Simulation summary

With r²SCAN on HSE06 geometries, we obtain for Ca on Al's site next to Hf on Al's site in α-Al2O3 (R-3c) (charge -1, spin 1/2, about C3 symmetry, nucleus: O with 4 Al at 1.86 to 1.98 Å, 3.41 Å from the atom with the most spin, mean of 3 alike) (remark: in a test radical the isotropic part was over 25% off the all-electron value) a ¹⁷O A$_{iso}$ of -10.5 MHz and a uniaxial hyperfine constant b of the oxygen-17 nucleus (A∥ = a + 2b) of -1.13 MHz. Calculations on the strontium-zirconium pair (Sr$_{Hf}$–Zr$_{Hf}$) in m-hafnia (charge -1, spin 1/2, about C1 symmetry, nucleus: O with 2 Hf at 2.03 to 2.10 Å, 1 O at 2.09 Å and 1 Sr at 2.37 Å, with the most spin) with DD-PBE0 on HSE06 geometries yield a ¹⁷O A$_{iso}$ of -50.3 MHz, a uniaxial hyperfine constant b of the oxygen-17 nucleus (A∥ = a + 2b) of -90.9 MHz, an electric quadrupole interaction constant eQV_zz/h of O-17 of -9.17 MHz and a ∫(ρ↑ − ρ↓) dV over the atom's Voronoi cell of 0.558 electrons. With PBEsol on HSE06 geometries, we obtain for the nitrogen-strontium pair (N$_{O}$–Sr$_{Hf}$) in ordered Hf$_{0.5}$Zr$_{0.5}$O$_2$ (Pc) (polar orthorhombic phase, Hf and Zr in alternate (001) planes, charge 0, spin 1/2, on the O site with 2 Hf and 1 Zr at a mean 2.11 Å, about C1 symmetry, nucleus: O with 2 Hf at 1.99 to 2.18 Å and 1 Zr at 2.12 Å, 2.72 Å from the atom with the most spin) a ¹⁷O A$_{iso}$ of -5.74 MHz, a uniaxial hyperfine constant b of the oxygen-17 nucleus (A∥ = a + 2b) of -3.95 MHz, an electric quadrupole interaction constant eQV_zz/h of O-17 of 0.84 MHz and a ∫(ρ↑ − ρ↓) dV over the atom's Voronoi cell of 0.024 electrons. With hybrid DFT (HSE06), we obtain for the chlorine-fluorine pair (Cl$_{O}$–F$_{O}$) in monoclinic zirconium dioxide (charge +1, spin 1/2, on the O site with 3 Zr at a mean 2.09 Å and the O site with 3 Zr at a mean 2.09 Å, about C1 symmetry, nucleus: O with 4 Zr at 2.14 to 2.27 Å, 2.17 Å from the atom with the most spin) a ¹⁷O A$_{iso}$ of 2.69 MHz, a uniaxial hyperfine constant b of the oxygen-17 nucleus (A∥ = a + 2b) of -3.23 MHz, an electric quadrupole interaction constant eQV_zz/h of O-17 of -0.80 MHz, an EFG asymmetry parameter η of 0.70, a ∫(ρ↑ − ρ↓) dV over the atom's Voronoi cell of 0.036 electrons and a l = 1 component of the spin population in the atom's PAW sphere of 0.004 electrons.